DFT results

vdW-DF2 run on Ni1 O1 (R3̄m, No. 166) finished: maximum atom-resolved spin moment = 1.336 Bohr magnetons; vs expt.: ordered moment = 2 μB (rhombohedral, for Ni, neutron diffraction)